DFT results

- AgAu8Pd2, (110) film, roughly 8 angstroms thick, using the ordered phase's crystallographic axes, outermost gold atoms replaced by mercury: GGA-PBEsol mean nearest-neighbor separation 2.776 Å, thickness between the outermost atoms 7.555 Å, distance from a substituted site to the nearest host atom in the film 2.828 Å
- rhombohedral chromium gallium carbide (Cr2GaC) in R-3m, rhombohedral: SevenNet-0 (machine-learned potential) C44 40.01 GPa, Voigt-Reuss-Hill Poisson ratio ν_VRH 0.374, longitudinal wave speed cL in a polycrystal 5.408 km s⁻¹, shear sound speed (polycrystalline) 2.428 km s⁻¹, Debye temperature from elastic wave velocities 364.4 K